## HfZrTiN₃ in P3m1, trigonal
DFT-r2SCAN results
electronic density of states near the Fermi level (within about 0.4 eV): 0.332 states/eV per atom